Calculations on monoclinic Er5Ru2O12 (C2/m) with r2SCAN yield a ΔE to next VB (same spin) of 0.01 eV.
Calculations on cubic Cs2AgCrCl6 with r2SCAN+U+rVV10 yield a ΔE to next VB (same spin) of 0.00 eV.